Simulation summary

| crystal | case | functional | remark | ¹⁷O quadrupole coupling constant (C_Q) [MHz] | EFG tensor asymmetry |
|---|---|---|---|---|---|
| InGaZnO4 (amorphous, low density, 5.53 g/cm³) | O atom (bonded to 2 In and 1 Zn; 2.67 Å from the defect) at an O vacancy holding one H (charge +1; as H on metal; the missing O was bonded to 1 In and 2 Ga; nearest metals Ga at 1.8 Å, Ga at 1.8 Å, In at 2.2 Å, Zn at 3.4 Å and In at 3.4 Å) | DFT (r2SCAN) | such values missed their lab check; a learned potential made the glass | -4.85 | 0.68 |